1. Cs2Ge2O6Zn in C2221: r2SCAN meta-GGA CBM effective mass 0.40 m_0
2. petzite AuAg<sub>3</sub>Te<sub>2</sub>: r2SCAN meta-GGA CBM effective mass 0.30 m_0
3. Ce2S5U in Pnma: r2SCAN meta-GGA CBM effective mass 0.86 m_0
4. YO<sub>2</sub>H<sub>2</sub>I in P2<sub>1</sub>/m: r²SCAN+rVV10 CBM effective mass 1.40 m_0
5. copper gold fluoride (CuAu<sub>2</sub>F<sub>6</sub>) in C2/c: r2SCAN meta-GGA CBM effective mass 5.40 m_0
6. magnesium indium gallium selenide (MgInGaSe<sub>4</sub>) in I-4: r²SCAN+rVV10 CBM effective mass 0.20 m_0
7. Mn<sub>2</sub>O<sub>4</sub>H in Pmc2<sub>1</sub>: r²SCAN+U CBM effective mass 3.40 m_0
8. thallium silver hafnium sulfide (TlAgHfS<sub>3</sub>) in P2<sub>1</sub>/m: r2SCAN meta-GGA CBM effective mass 1.10 m_0
9. K2MgCdSb2 in P-4m2: r²SCAN+rVV10 CBM effective mass 0.19 m_0
10. Ga<sub>4</sub>O<sub>9</sub>B<sub>2</sub> in C2/m: r2SCAN meta-GGA CBM effective mass 0.44 m_0
11. Sn<sub>2</sub>O<sub>5</sub>S in P-42<sub>1</sub>c: r2SCAN meta-GGA CBM effective mass 3.20 m_0
12. rubidium tin chloride (RbSn<sub>2</sub>Cl<sub>5</sub>) in I4/mcm: r²SCAN+rVV10 CBM effective mass 0.56 m_0
13. YHO in R-3m: r2SCAN meta-GGA CBM effective mass 0.84 m_0
14. CaFe<sub>4</sub>P<sub>4</sub>O<sub>16</sub> in P-1: r²SCAN+U CBM effective mass 44.00 m_0
15. zinc tin fluoride (Zn<sub>2</sub>SnF<sub>6</sub>) in P-31m: r2SCAN meta-GGA CBM effective mass 0.57 m_0
16. NaSm2CuS4 in Cmcm: r2SCAN meta-GGA CBM effective mass 0.66 m_0
17. K3TeCl in P21/m: r²SCAN+rVV10 CBM effective mass 0.42 m_0
18. silver gold sulfide (AgAuS<sub>4</sub>) in P2/c: r2SCAN meta-GGA CBM effective mass 0.45 m_0
19. V<sub>2</sub>O<sub>9</sub>Se<sub>2</sub> in P2<sub>1</sub>/c: r²SCAN+rVV10 CBM effective mass 6.00 m_0
20. MgV2O4 in Cm: r²SCAN+U CBM effective mass 21.00 m_0
21. FrNbP<sub>2</sub>O<sub>8</sub> in C2/m: r2SCAN meta-GGA CBM effective mass 1.60 m_0
22. C<sub>4</sub>H<sub>10</sub>BaN<sub>8</sub>O<sub>6</sub> in P-1: r²SCAN+rVV10 CBM effective mass 47.00 m_0
23. C<sub>15</sub>H<sub>17</sub>N<sub>5</sub>O<sub>2</sub> in P-1: r²SCAN+rVV10 CBM effective mass 11.00 m_0
24. francium silver fluoride (FrAgF<sub>3</sub>) in I4/mcm: r2SCAN meta-GGA CBM effective mass 0.75 m_0
25. Cu3(PO4)2 in P21/c: r2SCAN meta-GGA CBM effective mass 12.00 m_0
26. bismuth manganese tin oxide (BiMn<sub>2</sub>SnO<sub>6</sub>) in P1: r²SCAN+U CBM effective mass 5.00 m_0
27. Gd<sub>6</sub>BCl<sub>12</sub> in R-3: r²SCAN+rVV10 CBM effective mass 1.60 m_0
28. Zn<sub>3</sub>AsI<sub>3</sub> in Pm: r²SCAN+rVV10 CBM effective mass 0.18 m_0
29. silver hafnium sulfide (Ag<sub>2</sub>HfS<sub>3</sub>) in Cmce: r2SCAN meta-GGA CBM effective mass 0.90 m_0
30. C<sub>3</sub>H<sub>9</sub>NO<sub>3</sub>S in P2<sub>1</sub>2<sub>1</sub>2<sub>1</sub>: r²SCAN+rVV10 CBM effective mass 2.10 m_0
31. potassium copper fluoride (KCuF<sub>5</sub>) in Immm: r2SCAN meta-GGA CBM effective mass 0.83 m_0
32. cesium americium oxide (Cs<sub>8</sub>AmO<sub>6</sub>) in R-3: r²SCAN+rVV10 CBM effective mass 0.66 m_0